GGA-PBEsol predicts that MgNaBN₂ (space group I4̄m2, tetragonal) has a volume of 14.8 Å³ per atom.